{"formula": "Zn4V2O9", "sg": "P-3c1", "xc": "r2SCAN", "highest LO frequency of the IR-active modes [cm-1]": 776}
{"formula": "BCa2HN2", "sg": "Pnma, no. 62", "xc": "r2SCAN", "highest LO frequency of the IR-active modes [cm-1]": 1811}
{"formula": "Na3AlF6 (sodium hexafluoroaluminate)", "sg": "P2_1/c, no. 14", "xc": "r2SCAN", "highest LO frequency of the IR-active modes [cm-1]": 683}
{"formula": "CuF6Mg", "sg": "R-3, no. 148", "xc": "r²SCAN and HSE06", "highest LO frequency of the IR-active modes [cm-1]": 643}
{"formula": "InSnMoO6", "sg": "P42nm", "xc": "r²SCAN+U and HSE06", "highest LO frequency of the IR-active modes [cm-1]": 770}
{"formula": "K2MoO6Se", "sg": "P2_1/c, no. 14", "xc": "r2SCAN", "highest LO frequency of the IR-active modes [cm-1]": 933}
{"formula": "BaCa(CO3)2", "sg": "P321", "xc": "r2SCAN", "highest LO frequency of the IR-active modes [cm-1]": 1557}
{"formula": "hexacelsian (barium aluminosilicate)", "sg": "P-3, no. 147", "xc": "r2SCAN", "highest LO frequency of the IR-active modes [cm-1]": 1264}
{"formula": "Hf3O3N2", "sg": "Cm", "xc": "r2SCAN", "highest LO frequency of the IR-active modes [cm-1]": 800}
{"formula": "S3SeSr4", "sg": "C2/m, no. 12", "xc": "r²SCAN and r²SCAN+rVV10", "highest LO frequency of the IR-active modes [cm-1]": 279}
{"formula": "Cl5PbRb3", "sg": "Pnma, no. 62", "xc": "r²SCAN and r²SCAN+rVV10", "highest LO frequency of the IR-active modes [cm-1]": 225}
{"formula": "KLiN2H4S2O6", "sg": "P21", "xc": "r2SCAN", "highest LO frequency of the IR-active modes [cm-1]": 3496}
{"formula": "AsFO4Zr", "sg": "C2/m, no. 12", "xc": "r2SCAN", "highest LO frequency of the IR-active modes [cm-1]": 1046}
{"formula": "NaCl-type manganese telluride", "xc": "r²SCAN+rVV10 and HSE06", "highest LO frequency of the IR-active modes [cm-1]": 190}
{"formula": "YBiTe3", "sg": "R3m", "xc": "r²SCAN and r²SCAN+rVV10", "highest LO frequency of the IR-active modes [cm-1]": 194}
{"formula": "LaFeAsO", "sg": "P4/nmm", "xc": "r²SCAN and PBEsol+U", "highest LO frequency of the IR-active modes [cm-1]": 527}
{"formula": "KBrF4 (potassium tetrafluorobromate)", "sg": "I4/mcm, no. 140", "xc": "r2SCAN", "highest LO frequency of the IR-active modes [cm-1]": 581}
{"formula": "AgAl5S8", "sg": "F-43m, no. 216", "xc": "r2SCAN", "highest LO frequency of the IR-active modes [cm-1]": 482}
{"formula": "BiCdClO2", "sg": "P2_1/m, no. 11", "xc": "r²SCAN and r²SCAN+rVV10", "highest LO frequency of the IR-active modes [cm-1]": 580}
{"formula": "MnO8P2", "sg": "C2/c, no. 15", "xc": "r²SCAN+U and HSE06", "highest LO frequency of the IR-active modes [cm-1]": 1257}
{"formula": "C8H20Br2CoO6", "sg": "P-1, no. 2", "xc": "r²SCAN+rVV10 and HSE06", "highest LO frequency of the IR-active modes [cm-1]": 3444}
{"formula": "Al3AsTe3", "sg": "Cm, no. 8", "xc": "r²SCAN and r²SCAN+rVV10", "highest LO frequency of the IR-active modes [cm-1]": 392}
{"formula": "Lu2GeO5", "sg": "C2/c", "xc": "r2SCAN", "highest LO frequency of the IR-active modes [cm-1]": 863}
{"formula": "TbWB4", "sg": "Pbam", "xc": "r2SCAN", "highest LO frequency of the IR-active modes [cm-1]": 833}
{"formula": "B6P (boron subphosphide)", "sg": "R-3m, no. 166", "xc": "r2SCAN", "highest LO frequency of the IR-active modes [cm-1]": 994}
{"formula": "IrF5", "sg": "C2/c", "xc": "r²SCAN+rVV10 and HSE06", "highest LO frequency of the IR-active modes [cm-1]": 736}
{"formula": "wurtzite LaN", "sg": "P63mc", "xc": "r2SCAN", "highest LO frequency of the IR-active modes [cm-1]": 539}
{"formula": "Li4P4O8N4H4·4H2O", "sg": "P-1", "xc": "r2SCAN", "highest LO frequency of the IR-active modes [cm-1]": 3560}
{"formula": "Cl5Cs2Tl", "sg": "Pnma, no. 62", "xc": "r²SCAN and r²SCAN+rVV10", "remark": "has imaginary modes", "highest LO frequency of the IR-active modes [cm-1]": 279}
{"formula": "B4InO7", "sg": "Pmn2_1, no. 31", "xc": "r²SCAN and HSE06", "highest LO frequency of the IR-active modes [cm-1]": 1320}
{"formula": "Al2Mo3O12 (aluminum molybdate)", "sg": "Pbcn, no. 60", "xc": "r2SCAN", "highest LO frequency of the IR-active modes [cm-1]": 1044}
{"formula": "Ba2O6SrU", "sg": "R-3, no. 148", "xc": "r2SCAN", "remark": "has imaginary modes", "highest LO frequency of the IR-active modes [cm-1]": 644}